Computed values

Within r2SCAN+rVV10, a surface Cu atom (bonded to 9 Cu, and to 2 C of the adsorbate; 0.1 Å above the adsorbate-free surface's top heavy atom; one of 2 alike) beside intact adsorbed CpH on bare Cu(111) (coverage 1.14 per nm²) is found to have a shortest Cu-Cu bond distance of 2.50 Å, a largest bond length d(Cu–Cu) of 2.62 Å, a distance from Cu to the nearest C atom of the adsorbate of 2.19 Å and a longest surface–adsorbate Cu–C bond of 2.31 Å.